DFT results

Q: What does r²SCAN+rVV10//rev-vdW-DF2 give for the reaction Ru(Me-amd)2(CO)2* → Ru(Me-amd)(CO)2* + Me-amd* on Ru(10-15) precovered with 10.6 B per nm² (1.69 nm² cell, Me-amd: N,N'-dimethylacetamidinate) (remark: the same calculation in rev-vdW-DF2 missed its lab check on clean surfaces' barriers; the surface itself rearranges; the search may have missed a lower arrangement of the layer; only an estimate, as no saddle converged; it binds differently on the clean surface)?
A: The transition-state energy relative to that on the clean surface, both referenced to the gas phase is 2.82 eV.

Task: estimate the RPBE//rev-vdW-DF2 result for Rh(CH2CHCH2)3(a) → Rh(CH2CHCH2)2(a) + CH2CHCH2(a) on oxygen-precovered rhodium (211) at 7.9 O nm⁻² (1.78 nm² cell) (remark: it binds differently on the clean surface; the clean surface's value is doubtful).
Answer: transition-state energy relative to that on the clean surface, both referenced to the gas phase 2.47 eV

Q: What does optB88-vdW//rev-vdW-DF2 give for the reaction MoCp2Cl2* → Mo(cyclo[CCHCHCHCH])CpCl2* + H* on Mo(110) precovered with 24.0 B per nm² (1.75 nm² cell) (remark: the same calculation in rev-vdW-DF2 missed its lab check on clean surfaces' barriers; the barrier may be too high, as the path starts above the reactants' lowest state; the search may have missed a lower arrangement of the layer; it binds differently on the clean surface; further bonds break past the saddle)?
A: The transition-state energy relative to that on the clean surface, both referenced to the gas phase is 1.69 eV.